Relaxed structures from a DFT study of these cases:
- P on Si's site with added H near the interface of SiO2 on Si0.75Ge0.25(001) strained to Si
- P on Si's site near the interface of SiO2 on Si0.75Ge0.25(001) strained to Si

They can include metastable forms and reference structures, such as a clean host or a free molecule. Learned potentials proposed many of the starting structures, and made any amorphous part.

A periodic cell (Ge20H7O69PSi112), relaxed in r2SCAN:
209
Lattice="10.8886 0 0 0 10.8886 0 0.5327 0.1803 30.2467" pbc="T T T"
O 2.833 8.199 0.145
O 8.344 2.716 0.244
Si 4.424 4.118 0.64
Si 1.676 7.104 0.587
Si 3.951 9.322 0.624
Si 1.3 1.277 0.704
Si 9.162 9.104 0.745
Si 7.267 1.571 0.756
Si 9.462 3.78 0.834
Si 7.476 7.377 0.755
Si 2.833 5.419 1.839
Si 5.603 8.207 1.931
Si 2.847 0.042 1.966
Si 8.347 5.526 1.965
Si 0.12 8.205 1.96
Si 5.707 2.773 2.052
Si 8.312 10.854 2.085
Si 0.069 2.608 2.171
Si 4.23 6.777 3.248
Si 4.241 1.404 3.317
Si 1.528 4.07 3.308
Si 1.496 9.553 3.337
Si 7.028 4.151 3.393
Si 9.732 6.806 3.369
Si 6.876 9.554 3.396
Si 9.637 1.277 3.51
Si 2.901 8.173 4.643
Si 2.905 2.763 4.699
Ge 5.562 5.451 4.732
Si 8.327 8.193 4.693
Si 8.341 2.756 4.772
Ge 0.174 5.409 4.753
Ge 0.151 10.822 4.83
Ge 5.537 10.914 4.781
Ge 1.551 1.395 6.134
Si 4.224 4.079 6.144
Ge 1.574 6.832 6.121
Ge 6.981 6.843 6.125
Si 4.186 9.5 6.128
Ge 6.962 1.412 6.168
Si 9.698 4.055 6.169
Si 9.638 9.479 6.178
Si 0.162 2.718 7.547
Si 5.582 2.762 7.54
Si 2.912 5.447 7.533
Si 8.339 5.433 7.5
Si 0.145 8.151 7.511
Si 5.586 8.196 7.507
Si 2.875 10.875 7.515
Si 8.326 10.889 7.538
Si 4.219 1.379 8.854
Si 9.672 1.368 8.914
Si 1.552 4.064 8.876
Si 6.989 4.094 8.882
Si 4.264 6.83 8.893
Si 9.686 6.789 8.864
Si 1.505 9.511 8.863
Si 6.95 9.536 8.883
Ge 11.039 5.398 10.247
Si 2.898 8.205 10.231
Si 8.33 8.158 10.204
Si 2.922 2.738 10.254
Si 8.334 2.762 10.278
Ge 5.636 5.45 10.294
Ge 11.025 10.841 10.288
Ge 5.556 10.909 10.255
Ge 1.566 1.361 11.648
Ge 1.591 6.77 11.616
Si 9.619 9.454 11.648
Ge 6.924 1.426 11.671
Si 4.271 4.068 11.67
Si 9.694 4.077 11.699
Ge 7.027 6.859 11.723
Si 4.192 9.559 11.66
Si 11.069 2.701 13.012
Si 2.974 5.434 13.043
Si 11.041 8.079 12.95
Si 5.573 8.256 13.002
Si 8.233 10.832 12.961
Si 5.585 2.795 13.144
Si 8.406 5.462 13.124
Si 2.886 10.901 13.106
Si 9.633 1.28 14.212
Si 1.614 4.026 14.34
Si 1.457 9.428 14.312
P 9.817 6.802 14.404
Si 4.304 6.88 14.383
Si 6.845 9.615 14.409
Si 4.183 1.446 14.534
Si 7.006 4.152 14.525
H 7.36 6.972 14.853
Si 10.864 10.702 15.548
Si 8.38 2.617 15.666
Ge 0.29 5.384 15.725
Si 8.104 8.068 15.661
Si 2.843 8.161 15.706
Si 3.019 2.962 15.926
Ge 5.774 5.731 15.888
Ge 5.546 10.959 15.894
O 0.995 0.831 16.333
Si 10.061 3.645 16.905
Si 9.349 9.598 16.958
Si 7.306 1.121 17.122
Si 4.21 4.564 17.09
Si 1.839 6.572 17.109
Si 3.971 9.627 17.108
Si 0.764 2.006 17.42
O 2.284 2.592 17.404
O 8.315 10.773 17.523
O 3.009 5.561 17.649
Ge 6.885 7.191 17.592
H 3.005 10.546 17.773
H 9.628 4.084 18.241
O 5.012 3.89 18.342
O 9.947 8.877 18.311
O 6.871 1.974 18.448
O 1.071 7.156 18.413
Si 5.304 8.574 18.677
O 11.12 1.286 18.765
Si 6.33 3.355 19.109
Si 10.592 7.632 19.127
O 7.528 4.453 19.172
O 9.563 6.374 19.204
Si 7.973 6.013 19.41
O 5.901 9.865 19.524
O 4.63 7.586 19.811
Si 10.876 1.271 20.357
O 5.847 3.047 20.606
O 11.004 8.156 20.6
O 9.29 1.214 20.74
O 0.649 2.62 20.917
O 0.656 10.793 20.936
O 7.74 6.317 21.002
Si 5.606 10.418 21.021
O 4.585 0.779 21.076
O 3.245 3.006 21.222
Si 4.517 7.688 21.426
Si 4.686 2.346 21.477
Si 10.893 9.445 21.568
O 7 10.941 21.628
O 1.565 4.983 21.655
Si 1.771 3.363 21.799
O 2.996 7.304 21.807
O 9.312 9.721 21.828
Si 8.568 0.27 21.857
O 4.931 9.2 21.862
O 5.488 6.657 22.195
Si 6.989 6.109 22.424
Si 2.291 6.082 22.595
O 6.974 4.548 22.875
O 5.168 2.552 23.011
O 0.751 9.151 22.962
O 8.759 0.952 23.303
O 1.537 2.821 23.301
O 3.444 5.252 23.371
O 7.661 6.97 23.623
O 1.284 6.687 23.7
Si 6.187 3.503 23.84
H 1.998 3.221 24.045
Si 0.626 8.086 24.168
O 9.974 7.802 24.48
Si 8.082 1.204 24.741
O 7.188 2.551 24.675
O 5.339 4.378 24.909
Si 3.911 5.121 24.9
Si 8.559 7.231 24.943
O 7.178 10.794 25.147
O 1.337 8.668 25.48
O 2.752 4.188 25.554
O 4.026 6.577 25.577
O 8.745 5.824 25.741
O 9.296 1.443 25.782
O 7.923 8.354 25.932
O 5.411 8.846 25.962
H 2.826 10.623 26.077
Si 6.864 9.56 26.159
O 0.745 2.693 26.401
Si 2.125 9.467 26.642
Si 4.514 7.678 26.662
Si 10.14 2.25 26.89
Si 2.023 3.57 26.855
O 9.348 3.63 27.23
Si 8.964 5.209 27.224
O 3.21 8.417 27.277
O 3.1 2.628 27.603
O 5.264 4.18 27.657
O 6.922 10.2 27.653
O 1.617 4.808 27.802
O 5.37 6.861 27.782
O 1.072 9.991 27.757
O 10.169 6.051 27.941
O 5.373 1.472 27.965
O 7.584 5.391 28.036
O 10.337 1.218 28.131
Si 4.561 2.838 28.258
Si 6.005 5.471 28.33
Si 6.154 0.258 28.717
Si 0.578 5.554 28.784
Si 11.02 10.788 28.801
O 9.92 9.758 29.412
O 1.387 6.755 29.503
O 5.102 10.223 29.533
H 7.732 7.322 29.566
O 7.226 0.958 29.696
O 4.432 3.126 29.849
O 10.935 4.471 29.85
O 5.776 5.378 29.939
H 2.356 2.407 29.968
O 0.976 0.344 30.102

A periodic cell (Ge20H7O69PSi112), relaxed in r2SCAN:
209
Lattice="10.8886 0 0 0 10.8886 0 0.5327 0.1803 30.2467" pbc="T T T"
O 8.331 2.709 0.246
O 2.817 8.198 0.151
Si 4.408 4.116 0.637
Si 1.66 7.102 0.594
Si 3.939 9.32 0.627
Si 1.287 1.282 0.709
Si 9.147 9.105 0.745
Si 7.253 1.566 0.761
Si 9.446 3.779 0.832
Si 7.457 7.379 0.755
Si 2.816 5.415 1.844
Si 5.584 8.204 1.938
Si 2.831 0.041 1.968
Si 8.325 5.525 1.962
Si 0.099 8.203 1.965
Si 5.687 2.77 2.053
Si 8.294 10.85 2.093
Si 0.051 2.609 2.175
Si 4.219 1.405 3.324
Si 1.504 4.071 3.316
Si 4.208 6.777 3.255
Si 1.474 9.555 3.339
Si 7.005 4.153 3.394
Si 9.702 6.805 3.374
Si 6.854 9.551 3.405
Si 9.617 1.279 3.516
Si 2.873 8.173 4.649
Si 2.879 2.761 4.709
Ge 5.537 5.448 4.739
Si 8.297 8.187 4.708
Si 8.315 2.757 4.777
Ge 0.142 5.409 4.758
Ge 0.128 10.821 4.837
Ge 5.511 10.911 4.787
Ge 1.521 1.395 6.149
Ge 1.538 6.834 6.124
Ge 6.944 6.84 6.146
Si 4.155 9.501 6.137
Ge 6.934 1.411 6.172
Si 4.194 4.081 6.152
Si 9.665 4.057 6.18
Si 9.612 9.477 6.185
Si 5.551 2.759 7.544
Si 8.304 5.429 7.52
Si 2.872 5.45 7.536
Si 5.539 8.195 7.529
Si 11.003 8.15 7.523
Si 2.844 10.871 7.531
Si 8.297 10.887 7.541
Si 11.018 2.721 7.559
Si 4.188 1.382 8.864
Si 9.637 1.366 8.921
Si 1.516 4.074 8.887
Si 6.95 4.083 8.899
Si 4.201 6.83 8.916
Si 9.654 6.791 8.878
Si 1.473 9.508 8.883
Si 6.92 9.536 8.886
Si 8.283 8.151 10.213
Si 2.886 2.744 10.26
Si 8.306 2.754 10.295
Ge 5.582 5.446 10.292
Ge 10.992 5.39 10.267
Si 2.836 8.2 10.282
Ge 10.995 10.846 10.3
Ge 5.533 10.914 10.26
Si 9.572 9.46 11.648
Ge 1.535 1.375 11.661
Ge 6.891 1.425 11.699
Si 4.227 4.07 11.687
Si 9.632 4.091 11.722
Ge 1.496 6.77 11.682
Ge 7.008 6.807 11.713
Si 4.17 9.571 11.666
Si 11.025 2.713 13.017
Si 10.969 8.146 13.011
Si 5.552 8.22 12.964
Si 8.218 10.829 12.986
Si 2.919 5.428 13.068
Si 2.89 10.937 13.111
Si 5.564 2.814 13.163
Si 8.463 5.55 13.164
Si 9.609 1.292 14.246
Si 1.464 9.483 14.294
Si 1.56 4.024 14.374
Si 4.276 6.889 14.367
Si 6.849 9.525 14.397
Si 7.037 4.189 14.455
Si 4.205 1.446 14.559
P 9.904 7.07 14.792
Si 10.908 10.761 15.575
Si 8.36 2.66 15.675
H 10.753 7.913 15.709
Si 2.811 8.169 15.681
Ge 11.143 5.334 15.845
Ge 5.784 5.729 15.821
Si 8.214 8.274 15.834
Ge 5.583 10.918 15.904
Si 3.025 2.982 15.951
O 1.073 0.9 16.303
Si 10.047 3.589 16.991
Si 7.302 1.179 17.144
Si 4.217 4.617 17.078
Si 1.83 6.593 17.12
Si 3.957 9.613 17.088
Si 9.423 9.783 17.101
Si 0.809 2.007 17.455
O 2.311 2.641 17.45
Ge 6.922 7.166 17.503
O 3.057 5.642 17.65
O 8.395 10.952 17.659
H 3.026 10.536 17.795
H 9.627 3.995 18.343
O 6.8 2.03 18.444
O 5.019 4 18.355
O 1.11 7.235 18.431
O 9.991 8.988 18.424
Si 5.333 8.57 18.613
O 11.217 1.203 18.775
Si 6.32 3.423 19.111
O 7.55 4.489 19.158
O 9.596 6.434 19.181
Si 10.637 7.692 19.165
Si 8.017 6.041 19.384
O 5.937 9.861 19.454
O 4.754 7.541 19.763
Si 10.927 1.245 20.362
O 5.848 3.126 20.611
O 9.336 1.187 20.72
O 11.049 8.149 20.66
O 0.671 2.621 20.892
O 4.652 0.804 21.012
O 7.758 6.347 20.972
Si 5.643 10.421 20.953
O 0.708 10.79 20.989
O 3.26 2.984 21.239
Si 4.565 7.681 21.372
Si 4.718 2.359 21.467
O 1.593 4.982 21.63
Si 10.938 9.447 21.62
O 7.042 10.906 21.571
O 3.041 7.283 21.731
Si 8.598 0.263 21.842
Si 1.783 3.362 21.791
O 4.937 9.211 21.779
O 9.356 9.72 21.867
O 5.526 6.681 22.193
Si 7.024 6.124 22.408
Si 2.333 6.084 22.555
O 6.999 4.564 22.864
O 5.214 2.542 23
O 0.788 9.166 23.019
O 8.744 0.976 23.276
O 1.52 2.836 23.292
O 3.479 5.256 23.345
O 7.706 6.981 23.602
O 1.342 6.695 23.668
Si 6.213 3.514 23.831
H 1.976 3.239 24.038
Si 0.666 8.065 24.192
O 10.02 7.749 24.495
Si 8.095 1.216 24.729
O 7.215 2.574 24.679
O 5.351 4.381 24.895
Si 3.926 5.129 24.884
Si 8.581 7.227 24.941
O 7.188 10.81 25.142
O 2.757 4.209 25.542
O 1.365 8.616 25.521
O 4.042 6.585 25.562
O 8.716 5.82 25.748
O 9.324 1.44 25.754
O 7.957 8.375 25.908
O 5.438 8.839 25.946
Si 6.883 9.567 26.149
H 2.825 10.607 26.082
O 0.759 2.701 26.385
Si 4.543 7.673 26.654
Si 2.145 9.447 26.667
Si 2.035 3.579 26.844
Si 10.158 2.245 26.873
O 9.356 3.618 27.215
Si 8.967 5.197 27.223
O 3.252 8.416 27.294
O 3.113 2.629 27.578
O 6.926 10.197 27.647
O 5.283 4.168 27.652
O 1.628 4.801 27.808
O 5.405 6.848 27.761
O 1.091 9.97 27.78
O 10.18 6.041 27.921
O 5.371 1.46 27.967
O 10.354 1.204 28.107
O 7.602 5.367 28.064
Si 4.567 2.833 28.251
Si 6.019 5.458 28.332
Si 6.153 0.246 28.718
Si 0.579 5.546 28.782
Si 11.023 10.78 28.802
O 9.914 9.76 29.412
O 1.378 6.75 29.506
O 5.102 10.207 29.532
H 7.707 7.329 29.566
O 7.221 0.948 29.699
O 4.422 3.126 29.839
O 10.918 4.467 29.844
O 5.761 5.378 29.937
H 2.344 2.412 29.972
O 0.964 0.35 30.107

A periodic cell (Ge20H7O69PSi112), relaxed in r2SCAN:
209
Lattice="10.8886 0 0 0 10.8886 0 0.5327 0.1803 30.2467" pbc="T T T"
O 2.789 8.223 0.134
O 8.306 2.733 0.226
Si 4.37 4.133 0.622
Si 1.629 7.126 0.57
Si 3.918 9.341 0.604
Si 1.259 1.309 0.693
Si 7.23 1.588 0.739
Si 7.421 7.409 0.738
Si 9.119 9.129 0.724
Si 9.418 3.808 0.812
Si 2.779 5.44 1.827
Si 2.808 0.07 1.944
Si 8.29 5.554 1.941
Si 0.068 8.23 1.943
Si 5.551 8.23 1.93
Si 5.658 2.793 2.032
Si 8.266 10.876 2.076
Si 10.907 2.638 2.159
Si 4.169 6.803 3.243
Si 4.185 1.437 3.306
Si 1.463 4.106 3.304
Si 1.441 9.586 3.317
Si 6.969 4.182 3.375
Si 9.66 6.844 3.352
Si 6.818 9.586 3.39
Si 9.581 1.31 3.503
Si 2.833 8.204 4.636
Si 2.842 2.794 4.692
Ge 0.093 5.452 4.736
Ge 5.5 5.475 4.726
Si 8.259 8.224 4.695
Ge 5.473 0.057 4.772
Si 8.276 2.79 4.763
Ge 0.095 10.851 4.821
Ge 1.485 1.43 6.134
Si 4.153 4.113 6.142
Ge 1.485 6.873 6.109
Ge 6.9 6.878 6.13
Si 4.112 9.539 6.122
Ge 6.888 1.45 6.16
Si 9.618 4.107 6.16
Si 9.57 9.519 6.175
Si 8.252 0.044 7.532
Si 5.504 2.791 7.543
Si 10.98 2.777 7.526
Si 2.816 5.481 7.514
Si 8.252 5.469 7.513
Si 5.493 8.232 7.512
Si 10.959 8.196 7.521
Si 2.809 10.912 7.524
Si 4.149 1.413 8.878
Si 9.589 1.451 8.884
Si 1.487 4.091 8.884
Si 6.883 4.134 8.898
Si 9.608 6.828 8.87
Si 4.124 6.878 8.883
Si 1.425 9.568 8.879
Si 6.87 9.574 8.873
Ge 10.972 5.428 10.245
Si 8.24 8.201 10.2
Ge 10.95 0.069 10.254
Si 2.847 2.765 10.291
Si 8.254 2.812 10.287
Ge 5.461 5.476 10.265
Si 2.783 8.243 10.274
Ge 5.494 10.941 10.275
Ge 6.867 6.868 11.639
Si 9.542 9.576 11.568
Ge 1.482 1.416 11.71
Ge 6.865 1.466 11.698
Si 4.153 4.109 11.736
Si 9.626 4.123 11.706
Ge 1.453 6.812 11.675
Si 4.111 9.603 11.678
Si 10.837 8.188 12.896
Si 8.262 5.53 13.02
Si 5.489 8.265 12.997
Si 8.199 10.878 12.989
Si 10.993 2.78 13.089
Si 2.824 5.462 13.134
Si 5.538 2.833 13.173
Si 2.809 10.915 13.156
P 9.477 6.995 14.214
Si 9.621 1.291 14.284
Si 1.389 9.35 14.305
Si 4.25 6.884 14.399
Si 6.805 9.594 14.403
Si 1.461 4.104 14.527
Si 7.045 4.159 14.518
Si 4.164 1.465 14.568
Si 8.244 8.26 15.649
Si 10.931 10.709 15.571
Si 8.414 2.628 15.769
Ge 5.805 5.733 15.83
Si 2.749 8.073 15.756
Ge 5.525 10.942 15.928
Si 3.017 3.002 15.974
H 10.163 6.133 16.171
O 1.21 0.712 16.312
Ge 0.364 5.098 16.389
Si 9.459 9.681 17.039
Si 4.303 4.576 17.118
Si 3.942 9.558 17.095
Si 7.319 1.093 17.174
Si 10.117 3.267 17.267
Si 1.972 6.479 17.359
Ge 7.032 7.166 17.447
Si 0.949 1.756 17.522
O 2.391 2.515 17.467
O 8.372 10.79 17.605
O 3.298 5.657 17.857
H 3.055 10.427 17.916
O 5.15 3.814 18.273
O 10.047 8.859 18.335
O 6.947 1.914 18.54
O 1.254 7.225 18.619
Si 5.399 8.531 18.564
H 9.673 3.469 18.661
O 0.605 0.917 18.863
Si 6.438 3.342 19.11
O 7.631 4.451 19.102
O 9.691 6.36 19.209
Si 10.699 7.649 19.209
Si 8.096 6 19.354
O 5.963 9.851 19.391
O 4.839 7.512 19.734
Si 11.066 1.144 20.405
O 5.938 3.136 20.618
O 9.454 1.103 20.679
O 11.004 8.168 20.708
O 0.764 2.574 20.845
O 7.791 6.302 20.938
Si 5.697 10.409 20.894
O 4.73 0.809 20.98
O 3.342 2.985 21.21
O 0.803 10.754 21.182
Si 4.616 7.672 21.335
Si 4.797 2.357 21.454
O 7.116 10.869 21.486
O 1.657 4.96 21.587
O 3.09 7.268 21.7
O 4.981 9.208 21.727
Si 10.968 9.415 21.735
Si 8.65 0.263 21.826
Si 1.857 3.341 21.751
O 9.399 9.729 22.005
O 5.57 6.681 22.173
Si 7.062 6.112 22.383
Si 2.398 6.056 22.522
O 7.032 4.563 22.873
O 5.271 2.53 22.995
O 0.817 9.075 23.117
O 8.713 1.074 23.214
O 1.586 2.817 23.252
O 3.549 5.233 23.31
O 7.743 6.983 23.569
O 1.413 6.618 23.667
Si 6.244 3.519 23.842
H 2.013 3.241 24.003
Si 0.703 7.942 24.253
O 10.068 7.58 24.538
Si 8.115 1.238 24.699
O 7.233 2.594 24.72
O 5.37 4.376 24.901
Si 3.952 5.135 24.864
Si 8.578 7.189 24.94
O 7.228 10.814 25.1
O 2.763 4.24 25.521
O 4.066 6.597 25.532
O 1.367 8.468 25.61
O 9.367 1.431 25.702
O 8.603 5.786 25.766
O 8.001 8.393 25.871
O 5.478 8.837 25.901
H 2.769 10.544 26.01
Si 6.916 9.577 26.112
O 0.766 2.728 26.351
Si 4.59 7.677 26.624
Si 2.154 9.392 26.678
Si 10.177 2.239 26.837
Si 2.041 3.601 26.819
O 9.35 3.592 27.198
Si 8.944 5.166 27.224
O 3.32 8.425 27.299
O 3.114 2.641 27.547
O 5.288 4.171 27.645
O 6.93 10.214 27.61
O 5.466 6.846 27.715
O 1.635 4.808 27.804
O 1.125 9.942 27.804
O 10.176 6.029 27.865
O 5.359 1.464 27.954
O 10.384 1.19 28.06
O 7.618 5.32 28.131
Si 4.56 2.839 28.236
Si 6.027 5.454 28.331
Si 6.152 0.251 28.691
Si 0.567 5.559 28.754
Si 11.032 10.773 28.787
O 9.901 9.771 29.389
O 1.351 6.775 29.477
H 7.66 7.367 29.549
O 5.106 10.206 29.509
O 7.215 0.958 29.676
O 4.396 3.138 29.822
O 10.891 4.497 29.825
H 2.301 2.437 29.944
O 5.714 5.404 29.928
O 0.942 0.361 30.104

A periodic cell (Ge20H7O69PSi112, charge +1, net moment 1 μB), relaxed in r2SCAN:
209
Lattice="10.8886 0 0 0 10.8886 0 0.5327 0.1803 30.2467" pbc="T T T"
O 8.345 2.715 0.245
O 2.834 8.198 0.151
Si 4.42 4.114 0.631
Si 1.675 7.103 0.587
Si 3.953 9.321 0.624
Si 1.3 1.273 0.701
Si 9.16 9.101 0.74
Si 7.268 1.57 0.751
Si 9.464 3.78 0.831
Si 7.473 7.375 0.752
Si 2.832 5.417 1.837
Si 5.602 8.204 1.931
Si 2.846 0.041 1.966
Si 5.703 2.772 2.047
Si 8.344 5.525 1.962
Si 0.116 8.204 1.959
Si 8.31 10.852 2.082
Si 0.07 2.606 2.168
Si 4.225 6.776 3.245
Si 4.238 1.405 3.314
Si 1.524 4.07 3.305
Si 1.491 9.553 3.334
Si 7.023 4.152 3.387
Si 9.725 6.806 3.367
Si 6.873 9.553 3.393
Si 9.633 1.277 3.505
Si 2.895 8.173 4.64
Si 2.9 2.763 4.696
Ge 0.167 5.409 4.749
Ge 5.556 5.449 4.729
Si 8.321 8.192 4.693
Si 8.336 2.757 4.767
Ge 0.144 10.821 4.827
Ge 5.533 10.913 4.776
Ge 1.542 1.395 6.13
Si 4.216 4.08 6.141
Ge 1.566 6.832 6.116
Ge 6.971 6.845 6.123
Si 4.179 9.501 6.124
Ge 6.955 1.412 6.162
Si 9.69 4.057 6.164
Si 9.631 9.48 6.177
Si 0.154 2.72 7.542
Si 5.575 2.762 7.535
Si 2.901 5.447 7.53
Si 8.331 5.436 7.495
Si 0.141 8.152 7.509
Si 5.572 8.197 7.508
Si 2.868 10.876 7.51
Si 8.316 10.89 7.533
Si 4.208 1.383 8.849
Si 9.663 1.37 8.906
Si 1.543 4.064 8.874
Si 6.98 4.098 8.874
Si 4.246 6.831 8.896
Si 9.678 6.791 8.86
Si 1.502 9.512 8.86
Si 6.939 9.538 8.879
Ge 11.028 5.397 10.245
Si 2.881 8.203 10.242
Si 8.321 8.16 10.196
Ge 5.541 10.911 10.249
Si 2.913 2.74 10.254
Si 8.324 2.765 10.266
Ge 5.621 5.445 10.287
Ge 11.025 10.848 10.277
Ge 1.564 6.769 11.632
Si 9.613 9.465 11.628
Ge 1.554 1.368 11.65
Ge 6.903 1.443 11.656
Si 4.255 4.074 11.672
Si 9.685 4.072 11.693
Ge 7.013 6.861 11.708
Si 4.177 9.566 11.66
Si 8.25 10.868 12.924
Si 11.068 2.713 13.02
Si 11.009 8.095 12.957
Si 5.571 8.262 12.994
Si 5.568 2.799 13.143
Si 2.966 5.441 13.052
Si 8.378 5.445 13.106
Si 2.868 10.899 13.108
Si 9.62 1.302 14.217
Si 1.447 9.416 14.32
Si 1.605 4.039 14.357
P 9.778 6.787 14.412
Si 4.304 6.892 14.385
Si 6.876 9.643 14.355
Si 4.182 1.43 14.53
Si 6.992 4.15 14.531
H 7.263 7.064 14.823
Si 10.844 10.698 15.53
Si 8.147 8.046 15.604
Si 8.373 2.628 15.682
Si 2.842 8.159 15.714
Ge 11.16 5.386 15.763
Si 3.017 2.946 15.938
Ge 5.756 5.72 15.903
Ge 5.567 10.938 15.885
O 0.967 0.785 16.364
Si 10.059 3.631 16.93
Si 9.335 9.635 17.006
Si 7.287 1.137 17.131
Si 4.194 4.555 17.112
Si 1.836 6.582 17.124
Si 3.992 9.617 17.103
Si 0.756 1.981 17.436
O 2.28 2.555 17.406
O 8.298 10.786 17.548
Ge 6.945 7.152 17.586
O 2.99 5.552 17.657
H 3.057 10.551 17.79
H 9.635 4.051 18.274
O 9.909 8.848 18.31
O 5.008 3.91 18.365
O 1.084 7.194 18.421
O 6.84 1.978 18.452
Si 5.362 8.594 18.661
O 11.097 1.27 18.774
Si 6.321 3.359 19.133
O 7.536 4.441 19.176
O 9.596 6.354 19.214
Si 10.601 7.631 19.152
Si 8.013 5.984 19.439
O 5.929 9.891 19.502
O 4.737 7.56 19.774
Si 10.872 1.282 20.374
O 5.846 3.054 20.625
O 11.001 8.181 20.608
O 9.287 1.226 20.752
O 0.655 2.639 20.894
O 7.773 6.298 21.017
Si 5.618 10.426 21.012
O 0.659 10.808 20.951
O 4.593 0.781 21.066
O 3.247 3 21.232
Si 4.557 7.67 21.393
Si 4.685 2.342 21.495
O 1.576 4.992 21.637
Si 10.897 9.465 21.592
O 7.005 10.944 21.629
O 3.029 7.28 21.734
Si 1.771 3.373 21.798
O 4.943 9.19 21.819
O 9.316 9.735 21.842
Si 8.569 0.284 21.875
O 5.517 6.65 22.182
Si 7.009 6.094 22.442
Si 2.317 6.089 22.569
O 6.981 4.534 22.885
O 5.174 2.54 23.025
O 0.761 9.168 22.976
O 8.755 0.971 23.314
O 1.514 2.834 23.294
O 3.462 5.259 23.354
O 7.675 6.963 23.631
O 1.324 6.712 23.67
Si 6.188 3.496 23.858
H 1.964 3.232 24.047
Si 0.644 8.088 24.173
O 9.995 7.778 24.47
O 7.185 2.55 24.701
Si 8.084 1.205 24.759
O 5.334 4.38 24.911
Si 3.908 5.126 24.894
Si 8.577 7.225 24.952
O 7.185 10.789 25.149
O 2.741 4.198 25.539
O 1.344 8.66 25.491
O 4.023 6.582 25.569
O 8.752 5.817 25.748
O 9.301 1.439 25.794
O 7.947 8.357 25.932
O 5.428 8.834 25.955
H 2.83 10.623 26.076
Si 6.875 9.553 26.161
O 0.748 2.696 26.398
Si 2.135 9.466 26.649
Si 4.523 7.674 26.658
Si 2.026 3.574 26.848
Si 10.148 2.249 26.898
O 9.354 3.626 27.242
Si 8.97 5.205 27.232
O 3.226 8.421 27.28
O 3.108 2.631 27.586
O 5.277 4.173 27.656
O 6.925 10.192 27.655
O 1.625 4.807 27.802
O 5.376 6.853 27.775
O 1.084 9.989 27.766
O 10.175 6.05 27.946
O 5.373 1.465 27.965
O 7.591 5.391 28.046
O 10.351 1.218 28.14
Si 4.565 2.835 28.25
Si 6.011 5.466 28.328
Si 6.157 0.253 28.715
Si 0.585 5.552 28.783
Si 11.026 10.783 28.804
O 9.922 9.754 29.411
O 1.391 6.755 29.504
O 5.107 10.22 29.537
H 7.725 7.319 29.564
O 7.229 0.956 29.694
O 4.427 3.124 29.843
O 10.943 4.471 29.854
O 5.773 5.378 29.939
H 2.354 2.398 29.958
O 0.973 0.332 30.116
